Calculations on the reaction Zn(C2H5)Cl* → ZnCl* + C2H5* on Ir(111) with rev-vdW-DF2 yield a zinc-carbon distance in the activated complex (bond being broken) of 2.09 Å, a magnitude of the imaginary vibrational wavenumber at the saddle point, slab kept rigid of 122 cm-1, a Q_ads^TS (Bader, net) of 0.09 e and a zero-point energy correction to the forward activation energy of -0.03 eV.